When electron-induced charge-separating dissociation of the isolated WF6(THF) complex into WF6⁻ and THF⁺, with the electron scattered (thf: tetrahydrofuran) is calculated with r2SCAN-D4//ωB97X-D3(BJ) (remark: not checked against measurements), the thermochemical onset at 0 K is 6.50 eV.

When the gas-phase dissociative electron attachment e⁻ + SbMe2(OiPr) → SbMe(OiPr) + CH3⁻ is calculated with PBE0-D3(BJ)//ωB97X-D3(BJ) (remark: not checked against measurements), the thermochemical onset at 0 K is 2.53 eV.

We ran CCSD(T)//ωB97X-D3(BJ) on the gas-phase dissociative ionization e⁻ + SnEt2Cl → SnEtCl⁺ + C2H5 + 2 e⁻ (remark: not checked against measurements) and found that its thermochemical onset at 0 K is 9.45 eV.

We ran CCSD(T)//ωB97X-D3(BJ) on the gas-phase dissociative electron attachment e⁻ + VCl3(SMe) → VCl3 + SMe⁻ (remark: not checked against measurements; some of this molecule's thresholds have a large triples correction) and found that its thermochemical onset at 0 K is 0.74 eV.

When the gas-phase ion-pair formation e⁻ + PtMe3(NH2) → PtMe3⁺ + NH2⁻ + e⁻ is calculated with B2GP-PLYP-D3(BJ)//ωB97X-D3(BJ) (remark: not checked against measurements), the thermochemical onset at 0 K is 8.40 eV.

When the gas-phase ion-pair formation e⁻ + TiCp(OMe) → Ti(OMe)⁺ + Cp⁻ + e⁻ is calculated with CCSD(T)//ωB97X-D3(BJ) (remark: not checked against measurements), the thermochemical onset at 0 K is 9.09 eV.

When the gas-phase ion-pair formation e⁻ + GaMe2(SiMe3) → GaMe2⁺ + SiMe3⁻ + e⁻ is calculated with CCSD(T)//ωB97X-D3(BJ) (remark: not checked against measurements), the thermochemical onset at 0 K is 8.04 eV.

When the gas-phase dissociative electron attachment e⁻ + Cr(CO)4(SMe2) → Cr(CO)3(SMe2)⁻ + CO is calculated with PBE0-D3(BJ)//ωB97X-D3(BJ) (remark: not checked against measurements; the double hybrid and the other functionals disagree), the thermochemical onset at 0 K is 0.74 eV.

When the gas-phase dissociative ionization e⁻ + ScCl2(OSiMe3) → ScCl(OSiMe3)⁺ (rearranged) + Cl + 2 e⁻ is calculated with CCSD(T)//ωB97X-D3(BJ) (remark: not checked against measurements), the thermochemical onset at 0 K is 11.37 eV.

When the gas-phase dissociative ionization e⁻ + FeCpEt(CO)2 → FeCpEt(CO) + CO⁺ + 2 e⁻ is calculated with B2GP-PLYP-D3(BJ)//ωB97X-D3(BJ) (remark: not checked against measurements; a ground state's spin is unsure), the thermochemical onset at 0 K is 15.73 eV.

We ran ωB97M-V//ωB97X-D3(BJ) on the gas-phase dissociative electron attachment e⁻ + CrCp(NH2) → CrCp + NH2⁻ (remark: not checked against measurements) and found that its thermochemical onset at 0 K is 3.02 eV.

When the gas-phase DI process e⁻ + ScCl2(NiPr2) → 2e⁻ + ScCl2⁺ + NiPr2 is calculated with r2SCAN-D4//ωB97X-D3(BJ) (remark: not checked against measurements), the thermochemical onset at 0 K is 10.86 eV.

We ran CCSD(T)//ωB97X-D3(BJ) on the gas-phase dissociative ionization e⁻ + TiF3(NMe2) → TiF3⁺ + NMe2 + 2 e⁻ (remark: not checked against measurements; some of this molecule's thresholds have a large triples correction) and found that its thermochemical onset at 0 K is 12.79 eV.

We ran B2GP-PLYP-D3(BJ)//ωB97X-D3(BJ) on the gas-phase dissociative electron attachment e⁻ + Zr(OMe)4(NHMe2) → Zr(OMe)3(NHMe2) + OCH3⁻ (remark: not checked against measurements) and found that its thermochemical onset at 0 K is 3.43 eV.

We ran CCSD(T)//ωB97X-D3(BJ) on the gas-phase dissociative electron attachment e⁻ + AlCl(NMe2)2 → AlCl(NMe2)⁻ + NMe2 (remark: not checked against measurements) and found that its thermochemical onset at 0 K is 2.19 eV.

When the gas-phase dissociative ionization e⁻ + Nb(NMe2)5 → Nb(NMe2)4 + NMe2⁺ (rearranged) + 2 e⁻ is calculated with PBE0-D3(BJ)//ωB97X-D3(BJ) (remark: not checked against measurements), the thermochemical onset at 0 K is 7.87 eV.